Computed values

Calculations on C6H22Br4N2Sn [#2] with RS-DDH yield a computed direct gap E_g,dir of 6.605 eV.
Calculations on O [#63] (unrelaxed symmetry: Cmcm) with DD-PBE0 yield a computed direct gap E_g,dir of 1.909 eV.
With r2SCAN+D3(BJ), we obtain for CBrN [#129] a computed direct gap E_g,dir of 5.768 eV.
Calculations on C14H4S12 [#4] ([100] axis strained uniaxially by -0.8%) with GW (G0W0@r2SCAN) yield a computed direct gap E_g,dir of 2.984 eV.
With r2SCAN+D4, we obtain for CO2 phase III a computed direct gap E_g,dir of 7.810 eV.
With HSE06, we obtain for PbGeAs2 [#122] (at 2 GPa) a computed direct gap E_g,dir of 0.218 eV.
With MS2, we obtain for Li3AsSe4 [P-43m] a computed direct gap E_g,dir of 0.675 eV.
With DD-RSH-CAM, we obtain for Y2NbVO8 [#119] (+1% equibiaxial strain in (110)) a computed direct gap E_g,dir of 6.561 eV.
Calculations on KLiZnO2 [#12] with PBEsol+D3 yield a computed direct gap E_g,dir of 2.352 eV.
With PBEsol, we obtain for BaPbAl4S8 [P422] (+3% biaxial strain in the (100) plane, other dimensions held) a computed direct gap E_g,dir of 3.056 eV.
Calculations on ScGaN2 [P3m1] (at 6 GPa) with PBEsol yield a computed direct gap E_g,dir of 2.387 eV.
Calculations on Rb2K2ZnP2 [#166] (uniaxial [1-100] strain of +3.6%, laterally clamped) with LDA yield a computed direct gap E_g,dir of 0.955 eV.
Calculations on CuAgB2Se4 [#82] (+1.5% equibiaxial strain in (001)) with r2SCAN+rVV10 yield a computed direct gap E_g,dir of 1.906 eV.
With CAM-B3LYP, we obtain for CsCuO [#139] a computed direct gap E_g,dir of 5.479 eV, a Hill shear modulus of 8.77 GPa, a VRH Young's modulus of 23.63 GPa, a C11 of 41.16 GPa, a C12 of 17.53 GPa and a C13 of 17.59 GPa.
Calculations on MgHg2Zn3Te6 [#25] (at 4 GPa) with r2SCAN yield a computed direct gap E_g,dir of 1.187 eV.
With HSE06, we obtain for Ba4AsTe2Br [#139] a computed direct gap E_g,dir of 1.521 eV, a Hill shear modulus of 16.47 GPa, a VRH Young's modulus of 41.35 GPa, a C11 of 70.12 GPa, a C12 of 10.37 GPa and a C13 of 11.46 GPa.
Calculations on SiCl4 [#217] with GW (G0W0@HSE06) yield a computed direct gap E_g,dir of 10.22 eV.
Calculations on CuPN2 [I-42d] with HSEsol yield a computed direct gap E_g,dir of 3.701 eV and an optical transition energy (median) of 9.973 eV.
With HSE06, we obtain for MgZn4STe4 [#119] ([110] axis strained uniaxially by +1.5%) a computed direct gap E_g,dir of 2.189 eV, a total energy per atom referenced to zero strain of 0.780 meV/atom and a uniaxial stress (+ tensile, − compressive) of 0.627 GPa.
With evGW0@PBEsol, we obtain for Mg2Zn3Se5 [#44] a computed direct gap E_g,dir of 3.019 eV.
With RS-DDH, we obtain for C16H8F6O6S2 [#2] (at 3 GPa) a computed direct gap E_g,dir of 3.869 eV.
With HSE06, we obtain for ScAl3N4 [R3m] (-2.25% biaxial strain in the (11-20) plane, other dimensions held) a computed direct gap E_g,dir of 4.478 eV, a total energy per atom referenced to zero strain of 17.88 meV/atom and a mean in-plane normal stress in the tension-positive convention of -11.42 GPa.
With LDA, we obtain for C14H8N2Se3 [#29] (at 8 GPa) a computed direct gap E_g,dir of 1.197 eV.
Calculations on Mg2Hg2ZnTe5 [#119] (-1% equibiaxial strain in (001)) with OFR2 yield a computed direct gap E_g,dir of 0.728 eV.